DFT results

| crystal | case | functional | remark | result |
|---|---|---|---|---|
| amorphous Ga-Zn oxide (Ga:Zn = 1:5) | O atom (bonded to 4 Zn; 3.17 Å from the defect) at an O vacancy (charge 0; the missing O was bonded to 1 Ga and 3 Zn; nearest metals Ga at 1.4 Å, Zn at 1.7 Å, Zn at 2.0 Å, Zn at 2.3 Å and Zn at 3.4 Å) | LAK on r2SCAN geometries | such values missed their lab check; a learned potential made the glass | ¹⁷O C_Q 2.40 MHz |
| amorphous mixed oxide of indium, gallium and zinc in the atomic proportions 3:1:1 | O atom (bonded to 2 In, 1 Ga and 1 Zn; to 1 In, 1 Ga and 1 Zn without the defect; 3.69 Å from the defect) at an O vacancy holding two H (charge 0; as two H on metals; the missing O was bonded to 1 In and 2 Ga; nearest metals Ga at 2.0 Å, Ga at 2.2 Å, In at 2.7 Å, In at 3.4 Å and In at 3.6 Å) | LAK on r2SCAN geometries | such values missed their lab check; a learned potential made the glass | ¹⁷O C_Q 3.78 MHz |
| amorphous oxide of In and Zn in the atomic ratio 5:1 | O atom (bonded to 4 In at 2.15 to 2.32 Å), defect-free, melt-quenched sample 6 | LAK on r2SCAN geometries | such values missed their lab check; a learned potential made the glass | ¹⁷O C_Q 1.77 MHz |
| amorphous mixed oxide of indium, gallium and zinc in the atomic proportions 10:1:1 | O atom (bonded to 4 In at 2.19 to 2.32 Å), defect-free, melt-quenched sample 5 | LAK on r2SCAN geometries | such values missed their lab check; a learned potential made the glass | ¹⁷O C_Q 2.71 MHz |
| amorphous oxide of Ga and Zn in the atomic ratio 5:1 | O atom (bonded to 3 Ga; 2.38 Å from the defect) at interstitial H (charge -1; as H on metal; nearest metals Ga at 1.6 Å, Ga at 1.6 Å, Ga at 2.9 Å, Ga at 3.0 Å and Ga at 3.3 Å) | r2SCAN | such values missed their lab check; a learned potential made the glass; usually not the lowest form at this charge | ¹⁷O C_Q 5.52 MHz; EFG asymmetry parameter η 0.23 |
| amorphous oxide of Ga and Zn in the atomic ratio 1:1 | O atom (bonded to 2 Ga and 1 Zn; to 2 Ga and 2 Zn without the defect; 2.19 Å from the defect) at an O vacancy (charge +2; the missing O was bonded to 2 Ga and 2 Zn; nearest metals Ga at 2.2 Å, Zn at 2.4 Å, Zn at 2.5 Å, Ga at 2.6 Å and Ga at 3.2 Å) | HSE06 on r2SCAN geometries | such values missed their lab check; a learned potential made the glass | ¹⁷O C_Q 5.59 MHz |
| amorphous oxide of In and Zn in the atomic ratio 1:2 | O atom (bonded to 4 Zn; to 1 In and 2 Zn without the defect; 2.80 Å from the defect) at interstitial H (charge -1; as a hydroxyl; nearest metals Zn at 2.2 Å, Zn at 2.4 Å, Zn at 2.5 Å, In at 2.7 Å and In at 2.7 Å) | r2SCAN | such values missed their lab check; a learned potential made the glass; metals trap two of the electrons, and in HSE06 such forms are almost never as stable as charge +1; includes a lasting rearrangement of the glass | ¹⁷O C_Q 2.55 MHz; EFG asymmetry parameter η 0.53 |
| amorphous In-Ga oxide (In:Ga = 1:5) | O atom (bonded to 1 In and 2 Ga; 3.77 Å from the defect) at interstitial H (charge -1; as a hydroxyl; nearest metals Ga at 2.4 Å, Ga at 2.7 Å, In at 2.7 Å, Ga at 2.8 Å and In at 3.2 Å) | r2SCAN | such values missed their lab check; a learned potential made the glass; it may ionize in a larger cell; metals trap two of the electrons, and in HSE06 such forms are almost never as stable as charge +1 | ¹⁷O C_Q 3.86 MHz; EFG asymmetry parameter η 0.31 |
| amorphous mixed oxide of indium, gallium and zinc in the atomic proportions 1:2:1 | O atom (bonded to 2 In and 2 Zn at 2.00 to 2.33 Å), defect-free, melt-quenched sample 6 | LAK on r2SCAN geometries | such values missed their lab check; a learned potential made the glass | ¹⁷O C_Q 1.49 MHz |
| amorphous oxide of In and Ga in the atomic ratio 2:1 | O atom (bonded to 1 In and 2 Ga; 2.39 Å from the defect) at an O vacancy holding one H (charge -1; as H on metal; the missing O was bonded to 2 In and 2 Ga; nearest metals In at 1.6 Å, In at 2.0 Å, Ga at 2.2 Å, Ga at 3.0 Å and Ga at 3.3 Å) | HSE06 on r2SCAN geometries | such values missed their lab check; a learned potential made the glass; it may ionize in a larger cell; metals trap two of the electrons, and in HSE06 such forms are almost never as stable as charge +1; includes a lasting rearrangement of the glass | ¹⁷O C_Q 5.86 MHz |
| amorphous oxide of In and Zn in the atomic ratio 1:1 | O atom (bonded to 4 In; 1.70 Å from the defect) at interstitial H (charge +1; as a hydroxyl; nearest metals Zn at 2.2 Å, In at 2.6 Å, In at 2.7 Å, In at 2.7 Å and In at 2.9 Å) | HSE06 on r2SCAN geometries | such values missed their lab check; a learned potential made the glass; the sign means little, as η is near 1 | ¹⁷O C_Q 1.51 MHz |
| amorphous oxide of In and Ga in the atomic ratio 1:1 | O atom (bonded to 1 In and 2 Ga; 3.45 Å from the defect) at interstitial H (charge +1; as a hydroxyl; nearest metals In at 2.5 Å, Ga at 2.7 Å, In at 2.7 Å, In at 2.8 Å and Ga at 2.9 Å) | r2SCAN | such values missed their lab check; a learned potential made the glass | ¹⁷O C_Q 4.52 MHz; EFG asymmetry parameter η 0.52 |
| amorphous oxide of In and Zn in the atomic ratio 1:5 | O atom (bonded to 1 In and 3 Zn; 3.71 Å from the defect) at interstitial H (charge -1; as H on metal; nearest metals Zn at 1.6 Å, Zn at 1.7 Å, Zn at 2.9 Å, Zn at 3.2 Å and Zn at 3.2 Å) | r2SCAN | such values missed their lab check; a learned potential made the glass; usually not the lowest form at this charge; includes a lasting rearrangement of the glass | ¹⁷O C_Q 2.35 MHz; EFG asymmetry parameter η 0.63 |
| amorphous InGaZnO4 generated with a cooling rate of 3 K/ps | O atom (bonded to 2 Ga and 1 Zn; 3.39 Å from the defect) at interstitial H (charge +1; as a hydroxyl; nearest metals Ga at 2.2 Å, Zn at 2.4 Å, Zn at 2.4 Å, Zn at 2.5 Å and In at 2.7 Å) | LAK on r2SCAN geometries | such values missed their lab check; a learned potential made the glass | ¹⁷O C_Q 4.71 MHz |
| amorphous oxide of Ga and Zn in the atomic ratio 1:2 | O atom (bonded to 1 Ga and 2 Zn; 3.56 Å from the defect) at an O vacancy holding two H (charge +2; as one H on metal and a hydroxyl; the missing O was bonded to 1 Ga and 3 Zn; nearest metals Zn at 1.7 Å, Zn at 2.0 Å, Zn at 2.9 Å, Ga at 3.0 Å and Zn at 3.1 Å) | LAK on r2SCAN geometries | such values missed their lab check; a learned potential made the glass; includes a lasting rearrangement of the glass | ¹⁷O C_Q 3.47 MHz |
| amorphous oxide of Ga and Zn in the atomic ratio 2:1 | O atom (neighbours Ga at 1.86 Å (which has 4 O), Ga at 1.90 Å (3 O), Ga at 1.92 Å (4 O); 2.38 Å from the defect) at an O vacancy holding one H (charge +1; as H on metal; the missing O was bonded to 2 Ga and 2 Zn; nearest metals Ga at 1.7 Å, Ga at 2.2 Å, Zn at 2.5 Å, Zn at 2.5 Å and Zn at 2.9 Å) | LAK on r2SCAN geometries | such values missed their lab check; a learned potential made the glass | ¹⁷O C_Q 5.78 MHz; EFG asymmetry parameter η 0.60 |
| amorphous oxide of In and Ga in the atomic ratio 1:2 | O atom (bonded to 2 In and 2 Ga at 1.85 to 2.46 Å), defect-free, melt-quenched sample 7 | r2SCAN with semicore states | such values missed their lab check; a learned potential made the glass | ¹⁷O C_Q -3.34 MHz |
| amorphous In-Ga-Zn oxide (In:Ga:Zn = 2:3:1) | O atom (bonded to 1 In, 1 Ga and 1 Zn; 3.19 Å from the defect) at an O vacancy with one H 3.0 Å away (charge -1; as H on metal; the missing O was bonded to 2 Ga and 1 Zn; the metals nearest to the vacant site are Zn at 1.8 Å, In at 2.0 Å, In at 2.5 Å, Ga at 3.3 Å and Ga at 3.5 Å) | LAK on r2SCAN geometries | such values missed their lab check; a learned potential made the glass; metals trap two of the electrons, and in HSE06 such forms are almost never as stable as charge +1; includes a lasting rearrangement of the glass | ¹⁷O C_Q 5.09 MHz |
| amorphous mixed oxide of indium, gallium and zinc in the atomic proportions 4:1:1 | O atom (neighbours Ga at 1.85 Å (which has 4 O), In at 2.06 Å (5 O), In at 2.14 Å (5 O); 2.33 Å from the defect) at an O vacancy (charge +2; the missing O was bonded to 2 In and 1 Ga; nearest metals In at 2.5 Å, Ga at 2.6 Å, In at 2.6 Å, In at 3.2 Å and In at 3.5 Å) | LAK on r2SCAN geometries | such values missed their lab check; a learned potential made the glass | ¹⁷O C_Q 5.09 MHz; EFG asymmetry parameter η 0.15 |
| amorphous oxide of In and Ga in the atomic ratio 3:1 | O atom (bonded to 2 In and 1 Ga at 1.83 to 2.15 Å), defect-free, melt-quenched sample 5 | LAK on r2SCAN geometries | such values missed their lab check; a learned potential made the glass | ¹⁷O C_Q 5.03 MHz |
| amorphous In-Ga-Zn oxide (In:Ga:Zn = 5:1:6) | O atom (bonded to 1 In, 1 Ga and 1 Zn; 3.88 Å from the defect) at an O vacancy holding one H (charge +1; as H on metal; the missing O was bonded to 2 In and 2 Zn; nearest metals Zn at 1.7 Å, In at 2.0 Å, In at 2.6 Å, Zn at 2.8 Å and Zn at 3.0 Å) | r2SCAN | such values missed their lab check; a learned potential made the glass | ¹⁷O C_Q 5.00 MHz; EFG asymmetry parameter η 0.42 |
| amorphous mixed oxide of indium, gallium and zinc in the atomic proportions 1:1:4 | O atom (bonded to 2 Ga and 2 Zn; 2.60 Å from the defect) at an O vacancy with one H 3.8 Å away (charge -1; as H on metal; the missing O was bonded to 1 In, 1 Ga and 2 Zn; the metals nearest to the vacant site are Zn at 1.6 Å, In at 1.6 Å, Zn at 2.1 Å, Zn at 2.4 Å and Ga at 2.9 Å) | HSE06 on r2SCAN geometries | such values missed their lab check; a learned potential made the glass; it may ionize in a larger cell; metals trap two of the electrons, and in HSE06 such forms are almost never as stable as charge +1 | ¹⁷O C_Q 3.40 MHz |
| amorphous mixed oxide of indium, gallium and zinc in the atomic proportions 2:1:3 | O atom (bonded to 2 In and 2 Zn at 1.99 to 2.18 Å) (the higher in coupling of 2 such), defect-free, melt-quenched sample 4 | r2SCAN with semicore states | such values missed their lab check; a learned potential made the glass | ¹⁷O C_Q 3.08 MHz |
| amorphous mixed oxide of indium, gallium and zinc in the atomic proportions 3:2:1 | O atom (of a hydroxyl; neighbours Ga at 1.99 Å (which has 5 O), Ga at 2.04 Å (6 O); H at 0.984 Å; 0.98 Å from the defect) at interstitial H (charge -1; as a hydroxyl; nearest metals Zn at 2.4 Å, Ga at 2.4 Å, Ga at 2.5 Å, Ga at 2.7 Å and In at 2.9 Å) | LAK on r2SCAN geometries | such values missed their lab check; a learned potential made the glass; metals trap two of the electrons, and in HSE06 such forms are almost never as stable as charge +1; includes a lasting rearrangement of the glass | ¹⁷O C_Q -5.80 MHz; EFG asymmetry parameter η 0.45 |
| amorphous mixed oxide of indium, gallium and zinc in the atomic proportions 2:1:2 | O atom (bonded to 1 In and 3 Zn; 3.83 Å from the defect) at an O vacancy (charge +2; the missing O was bonded to 2 In, 1 Ga and 1 Zn; nearest metals Zn at 2.0 Å, Ga at 2.5 Å, In at 2.6 Å, In at 2.7 Å and Ga at 2.8 Å) | r2SCAN | such values missed their lab check; a learned potential made the glass | ¹⁷O C_Q 1.70 MHz; EFG asymmetry parameter η 0.86 |
| amorphous mixed oxide of indium, gallium and zinc in the atomic proportions 1:3:6 | O atom (bonded to 1 In and 4 Zn; 3.10 Å from the defect) at interstitial H (charge +1; as a hydroxyl; nearest metals Zn at 2.4 Å, Zn at 2.4 Å, Zn at 2.5 Å, In at 2.8 Å and Ga at 2.8 Å) | LAK on r2SCAN geometries | such values missed their lab check; a learned potential made the glass; includes a lasting rearrangement of the glass | ¹⁷O C_Q 1.56 MHz |
| amorphous mixed oxide of indium, gallium and zinc in the atomic proportions 3:1:2 | O atom (bonded to 3 In and 1 Zn; 3.45 Å from the defect) at an O vacancy holding one H (charge -1; as H on metal; the missing O was bonded to 1 In and 2 Zn; nearest metals Zn at 1.8 Å, Zn at 2.0 Å, In at 2.1 Å, In at 3.3 Å and Ga at 3.4 Å) | r2SCAN | such values missed their lab check; a learned potential made the glass; it may ionize in a larger cell; metals trap two of the electrons, and in HSE06 such forms are almost never as stable as charge +1 | ¹⁷O C_Q -1.65 MHz; EFG asymmetry parameter η 0.74 |
| amorphous mixed oxide of indium, gallium and zinc in the atomic proportions 5:1:3 | O atom (bonded to 1 In and 2 Zn; to 1 In, 1 Ga and 2 Zn without the defect; 1.75 Å from the defect) at an O vacancy (charge +2; the missing O was bonded to 1 In, 1 Ga and 1 Zn; nearest metals Ga at 1.8 Å, Zn at 2.1 Å, In at 2.4 Å, Zn at 3.3 Å and In at 3.4 Å) | LAK on r2SCAN geometries | such values missed their lab check; a learned potential made the glass | ¹⁷O C_Q 3.94 MHz |
| amorphous mixed oxide of indium, gallium and zinc in the atomic proportions 1:4:1 | O atom (bonded to 2 In and 1 Ga; 3.76 Å from the defect) at an O vacancy (charge +2; the missing O was bonded to 2 Ga and 1 Zn; nearest metals Ga at 1.9 Å, Zn at 2.1 Å, Ga at 2.6 Å, Ga at 3.4 Å and Ga at 3.4 Å) | r2SCAN | such values missed their lab check; a learned potential made the glass; includes a lasting rearrangement of the glass | ¹⁷O C_Q 5.24 MHz; EFG asymmetry parameter η 0.53 |
| amorphous oxide of In and Zn in the atomic ratio 1:3 | O atom (bonded to 1 In and 3 Zn; 2.73 Å from the defect) at interstitial H (charge +1; as a hydroxyl; nearest metals Zn at 2.4 Å, Zn at 2.4 Å, Zn at 2.6 Å, In at 2.6 Å and In at 2.9 Å) | LAK on r2SCAN geometries | such values missed their lab check; a learned potential made the glass | ¹⁷O C_Q 1.11 MHz |
| amorphous mixed oxide of indium, gallium and zinc in the atomic proportions 2:1:1 | O atom (neighbours Zn at 2.03 Å (which has 5 O), In at 2.08 Å (6 O), Zn at 2.08 Å (4 O), In at 2.10 Å (4 O); 3.17 Å from the defect) at an O vacancy holding one H (charge -1; as H on metal; the missing O was bonded to 1 In, 1 Ga and 1 Zn; nearest metals Ga at 1.5 Å, In at 1.9 Å, Zn at 2.4 Å, Ga at 3.4 Å and Ga at 3.6 Å) | r2SCAN | such values missed their lab check; a learned potential made the glass; it may ionize in a larger cell; metals trap two of the electrons, and in HSE06 such forms are almost never as stable as charge +1; the sign means little, as η is near 1 | ¹⁷O C_Q -2.53 MHz; EFG asymmetry parameter η 0.86 |